Crystal, Space group, Method, Lattice constant a [Å], Lattice constant c [Å], Density [g/cm³], Mean distance to the nearest neighbour [Å], Shortest distance between two atoms [Å], expt.
MoSi2-type CuHf₂, I4/mmm, PBEsol, 3.137, 11.02, 12.88, 2.805, 2.805, "a = 3.17, c = 11.133 Å (MoSi2 type)"